First-principles data

Ba₂Cu₂Cd₂S₅ (space group C2/m, #12), absolute temperature 300 K by r2SCAN => median free path (heat carriers) 14 nm, median speed (heat carriers) 1.8 km/s, median lifetime (heat carriers) 7.7 ps
matlockite-type barium fluoroiodide (space group P4/nmm, #129), absolute temperature 300 K by r2SCAN+rVV10 => median free path (heat carriers) 10 nm, median speed (heat carriers) 1.6 km/s, median lifetime (heat carriers) 6.8 ps
SnTeSe₄ (space group C2/m, #12), absolute temperature 600 K by r2SCAN+rVV10 => median free path (heat carriers) 19 nm, median speed (heat carriers) 1.9 km/s, median lifetime (heat carriers) 9.0 ps
indium arsenate (InAsO₄) (space group Pnma, #62), absolute temperature 300 K by r2SCAN => median free path (heat carriers) 43 nm, median speed (heat carriers) 2.6 km/s, median lifetime (heat carriers) 15 ps
cobaltite (cobalt sulfarsenide), absolute temperature 600 K by r2SCAN => median free path (heat carriers) 34 nm, median speed (heat carriers) 3.7 km/s, median lifetime (heat carriers) 9.4 ps
BaUP2S8 (space group P42/mbc), at 300 K by r2SCAN+rVV10 => median free path (heat carriers) 48 nm, median speed (heat carriers) 1.8 km/s, median lifetime (heat carriers) 24 ps
K3ZrIr2O9 (space group P63/mmc), at 600 K by r2SCAN => median free path (heat carriers) 12 nm, median speed (heat carriers) 2.8 km/s, median lifetime (heat carriers) 4.1 ps
Sr₂Cu₃O₄Br₂ (space group I4/mmm, #139), absolute temperature 300 K by r2SCAN => median free path (heat carriers) 9.8 nm, median speed (heat carriers) 2.1 km/s, median lifetime (heat carriers) 5.1 ps